Calculated properties

* Mg2Ag5Ga3 in C2/c, (11-1) surface: DFT (r2SCAN) work function 4.19 eV
* Hf4N3(0001) surface in R-3m, rhombohedral: DFT (r2SCAN) work function 4.55 eV
* CsCl-type OsTi(100) surface: DFT (r2SCAN) work function 3.24 eV
* B2Nb2Re(201) surface in P4/mbm, tetragonal: DFT (r2SCAN) work function 4.56 eV
* In3Rh4Sc(211) surface in Im-3m, cubic: DFT (r2SCAN) work function 4.38 eV
* NiRhSb6(010) surface in C2/m, monoclinic, nonmagnetic calculation: r2SCAN+rVV10 work function 4.73 eV
* AuHf2(103) surface in I4/mmm, tetragonal: DFT (r2SCAN) work function 4.04 eV
* Ni2Tc(013) surface in Immm, orthorhombic, nonmagnetic calculation: DFT (r2SCAN) work function 5.11 eV